## Ga₂B₃N₃P₂ (Cm, No. 8), with the lattice vectors of Al₂B₃N₃P₂
r2SCAN results
mean distance to the nearest neighbour: 1.715 Å
mean distance from the Ga site to its first shell of neighbours: 1.939 Å

## LaNbO4 (P-4m2), on the lattice of LuNbO4
PBEsol results
remark: doubtful
mean distance to the nearest neighbour: 2.136 Å
mean distance from the La site to its 4 nearest neighbours: 2.312 Å

## CdZnSSe (R3m), on the lattice of HgZnSSe
PBE results
mean distance to the nearest neighbour: 2.452 Å
mean distance from the Cd site to its 4 nearest neighbours: 2.595 Å

## ZnSnP2 (I-42d), on the lattice of ZnSnAs2
r2SCAN results
mean distance to the nearest neighbour: 2.515 Å
mean distance from the P site to its 4 nearest neighbours: 2.543 Å

## FeCoB₂ (Amm2, No. 38), [001]–[100] shear strain: +1.5%
PBE results
mean distance to the nearest neighbour: 1.963 Å
shortest distance from B to its first shell of neighbours: 1.828 Å
longest distance from B to its first shell of neighbours: 1.844 Å

## lanthanum titanium trioxide (P3m1, No. 156), with the lattice vectors of LaLuO₃
PBE results
mean distance to the nearest neighbour: 2.159 Å
mean distance from the Ti site to its 4 nearest neighbours: 2.103 Å

## barium monoxide (P4/nmm, No. 129), with the lattice vectors of PbO
rev-vdW-DF2 results
mean distance to the nearest neighbour: 2.414 Å
mean distance from the Ba site to its 4 nearest neighbours: 2.414 Å

## MAX-phase Ti₂CGe, under uniaxial strain of +3% in the [0001] direction, other dimensions fixed
r2SCAN results
mean distance to the nearest neighbour: 2.299 Å
shortest distance from C to its first shell of neighbours: 2.134 Å
longest distance from C to its first shell of neighbours: 2.134 Å

## NaLaTi2O6 (I-42m), +4.5% shear strain between [110] and [001]
PBEsol results
mean distance to the nearest neighbour: 2.020 Å
shortest distance from O to its first shell of neighbours: 1.887 Å
longest distance from O to its first shell of neighbours: 2.008 Å

## niobium disulphide, sheet
PBE results
mean distance to the nearest neighbour: 2.484 Å
height between the outermost atoms: 3.079 Å
lattice constant a: 3.376 Å
mean distance from the Nb site to its 6 nearest neighbours: 2.484 Å

## TaSnS₄, sheet, with the lattice vectors of TaSnSe₄
PBE results
mean distance to the nearest neighbour: 2.518 Å
height between the outermost atoms: 2.752 Å
mean distance from the S site to its 3 nearest neighbours: 2.600 Å

## GeBi₂Te₄, sheet, isotropic in-plane strain of +2%
PBE results
mean distance to the nearest neighbour: 3.057 Å
height between the outermost atoms: 11.12 Å
shortest distance from Te to its first shell of neighbours: 2.883 Å
longest distance from Te to its first shell of neighbours: 3.360 Å

## Au₄PbBi (F-43m, No. 216), +1.6% biaxial strain in (001), no Poisson relaxation
PBE results
mean distance to the nearest neighbour: 3.054 Å
shortest distance from Au to its first shell of neighbours: 2.893 Å
longest distance from Au to its first shell of neighbours: 2.918 Å

## Rb2TaNbO6 (P4/mmm), on the lattice of K2TaNbO6
PBEsol results
mean distance to the nearest neighbour: 2.157 Å
mean distance from the Rb site to its 12 nearest neighbours: 2.820 Å

## SnSiC₂ (Pmm2, No. 25), with the lattice vectors of GeSiC₂
PBEsol results
mean distance to the nearest neighbour: 1.775 Å
mean distance from the Sn site to its 2 nearest neighbours: 2.179 Å

## Ta₃Nb₅N₈ (P3m1, No. 156), +3% biaxial strain in (0001), no Poisson relaxation
r2SCAN results
mean distance to the nearest neighbour: 2.265 Å
shortest distance from Nb to its first shell of neighbours: 2.266 Å
longest distance from Nb to its first shell of neighbours: 2.280 Å